Computed values

ZB GaAs, zirconium-on-gallium substitution, charge 0, spin 1/2, about D2 symmetry, nucleus: As with 4 Ga at 2.44 to 2.45 Å, 6.22 Å from the atom with the most spin, mean of 4 alike by HSE06 → ⁷⁵As nuclear quadrupole coupling constant -6.01 MHz, electric field gradient asymmetry parameter 0.11, local spin population from Voronoi analysis 0.003 electrons, p-orbital spin population in the atom's PAW sphere 0.001 electrons